Computed values

crystal	symmetry	case	method	remark	density of states within about 0.2 eV of the Fermi level [states/eV per atom]
PdPb4	Ccce	+1% uniaxial strain along [010], other dimensions held	DFT-PBE	doubtful	0.488